First-principles data

DFT-r2SCAN predicts that Be1 Cu1 in Pm3̄m (under [111] uniaxial tensile stress) (remark: past the first instability in r2SCAN) has a smallest Christoffel matrix eigenvalue ρv² over all directions at 12.5% tensile strain of 7.3 GPa and a smallest Christoffel matrix eigenvalue ρv² over all directions at 20% tensile strain of -10.6 GPa.
DFT-PBEsol gives Ni in Fm3̄m (under [100] uniaxial tensile stress) a smallest Christoffel matrix eigenvalue ρv² over all directions at 12.5% tensile strain of 7.9 GPa.